{"formula": "wurtzite GaN", "sg": "P63mc", "case": "K on Ga's site, charge 0, spin 1, about Cs symmetry, nucleus: N with 4 Ga at 1.93 to 1.96 Å, 2.83 Å from the atom with the most spin, mean of 2 alike", "xc": "PBEsol on HSE06 geometries", "isotropic ¹⁴N hfcc [MHz]": 1.76, "dipolar hyperfine coupling T of ¹⁴N (A∥ = A_iso + 2T) [MHz]": 1.40, "¹⁴N nuclear quadrupole coupling constant [MHz]": -0.21, "spin-up minus spin-down electron count in the atom's Voronoi cell [electrons]": 0.052}
{"formula": "wurtzite AlN", "sg": "P63mc", "case": "Ge on Al's site next to Zr on Al's site, charge +1, spin 1/2, about Cs symmetry, nucleus: N with 1 Ge at 1.89 Å and 3 Al at 1.91 to 1.93 Å, 5.02 Å from the atom with the most spin", "xc": "HSE06", "remark": "this charge is never the stable one", "isotropic ¹⁴N hfcc [MHz]": 4.78, "dipolar hyperfine coupling T of ¹⁴N (A∥ = A_iso + 2T) [MHz]": 0.37, "¹⁴N nuclear quadrupole coupling constant [MHz]": 1.80, "η_EFG": 0.00, "spin-up minus spin-down electron count in the atom's Voronoi cell [electrons]": 0.008, "s-orbital spin population in the atom's PAW sphere [electrons]": 0.002}
{"formula": "zinc blende boron nitride", "case": "vacancy on the N sublattice complexed with Si at the B position, charge +1, spin 1/2, about Cs symmetry, nucleus: N with 3 B at 1.55 to 1.58 Å and 1 Si at 1.81 Å, 2.97 Å from the atom with the most spin, mean of 2 alike", "xc": "PBEsol on HSE06 geometries", "isotropic ¹⁴N hfcc [MHz]": 10.1, "dipolar hyperfine coupling T of ¹⁴N (A∥ = A_iso + 2T) [MHz]": 1.46, "¹⁴N nuclear quadrupole coupling constant [MHz]": -0.80, "spin-up minus spin-down electron count in the atom's Voronoi cell [electrons]": 0.026}